Computed values

Calculations on the (311) surface of spinel CoCr2O4 (Fd-3m) with r2SCAN+U (remark: may be polar) yield a surface energy of 2.0 J/m².
Calculations on the (101) facet of magnesium aluminum silicide (MgAlSi) (Pnma) with r2SCAN yield a surface energy of 0.8 J/m².
With r2SCAN, we obtain for the (20-1) surface of Ga4SiO8 (C2/m) a surface energy of 1.0 J/m².
Calculations on the (33-1) facet of silver tin selenide (AgSn2Se3) (C2/m) with r2SCAN+rVV10 yield a surface energy of 0.4 J/m².
With r2SCAN, we obtain for the (011) facet of Sc-Rh-Al compound Sc6Rh2Al (Immm) a surface energy of 1.4 J/m².
With r2SCAN, we obtain for the (001) facet of zinc nickel tantalum nitride (Zn8NiTa15N32) (C2) (treated as non-magnetic) a surface energy of 1.3 J/m².
Calculations on the (01-12) facet of indium tin telluride (In2SnTe) (R3m) with r2SCAN+rVV10 (remark: perhaps lowered by a distortion) yield a surface energy of 0.5 J/m².
Calculations on the (110) surface of MgZnSi2P4 (I-4) with r2SCAN+rVV10 yield a surface energy of 1.1 J/m².
Calculations on the (105) facet of zinc aluminum tin arsenide (Zn7AlSn8As16) (I-4) with r2SCAN yield a surface energy of 0.6 J/m².
With r2SCAN+rVV10, we obtain for the (100) facet of rocksalt yttrium monosulphide (Fm-3m) a surface energy of 0.8 J/m².
Calculations on the (010) facet of zirconium titanium oxide (Zr5Ti7O24) (Pc) with r2SCAN yield a surface energy of 1.6 J/m².
Calculations on the (0001) facet of Pa-Pt-Al compound PaPt2Al (P6_3/mmc) with r2SCAN yield a surface energy of 1.8 J/m².